Within PET-OMAD-S (machine-learned potential), Br2 Cs1 F1 [P4/mmm, No. 123] ((001) biaxial strain, ε_∥ = +3%, ε_⊥ = 0) is found to have a strain energy per atom of 5.271 meV per atom and a mean in-plane stress σ_∥ (positive = tensile) of 0.795 GPa.

In experiments on unstrained ZnSe (cubic, F-43m), the band gap is 2.67 eV (300 K). ZnSe (zinc selenide) ((001) biaxial strain, ε_∥ = +2%, ε_⊥ = 0) was studied in PBE0@PBE, where its theoretical lowest direct band-gap energy E_dir equals 2.882 eV.

Within r²SCAN, Zr2CN [P4/mmm] is found to have a room-temperature resistivity of 14.6 μΩ-cm.

Within PBEsol, ordered PbSe0.5S0.5 [P4/mmm, No. 123] is found to have a density ρ of 8.031 g/cm³, an average nearest-neighbor distance of 3.006 angstrom, an average distance from Se to its 6 nearest neighbors of 3.006 angstrom and an average distance from S to its 6 nearest neighbors of 3.006 angstrom.

antifluorite Rb2Se [Fm-3m] (-0.75% biaxial strain in the (001) plane) was studied in revTPSS, where its strain energy per atom equals 0.442 meV per atom and its mean in-plane stress σ_∥ (positive = tensile) equals -0.209 GPa.

Ca1 F4 K2 [I4/mmm, No. 139] was studied in SevenNet-l3i5 (machine-learned potential), where its cell volume per atom equals 19.3 A^3/atom.

Within PBEsol, B1 calcium selenide ((001) biaxial strain, ε_∥ = +2%, ε_⊥ = 0) is found to have an average nearest-neighbor distance of 2.934 angstrom, a shortest Ca–X distance (X in the first shell) of 2.934 angstrom and a largest Ca–ligand distance in the first coordination shell of 2.992 angstrom.

Within PBEsol, B2 ScAg (external pressure of 10 GPa) (remark: doubtful) is found to have a room-temperature resistivity of 19.4 μΩ-cm.

Within PBEsol, Ge1 Na1 Zn1 [P4/nmm, No. 129] is found to have a bulk modulus of 38 GPa.

hcp Ag [P63/mmc] (+2% uniaxial strain along [1-100]) was studied in revPBE (remark: doubtful), where its strain energy per atom equals 2.213 meV per atom.

Within PBEsol, C2 Si1 Ti1 [P-4m2, No. 115] (ε_biax = -1.6% in the (110) plane) is found to have a bulk modulus of 197 GPa.

Within PBEsol, Ir3Si [Pm-3m] is found to have a lowest zone-center optical phonon frequency (negative if imaginary) of 66.41 cm-1.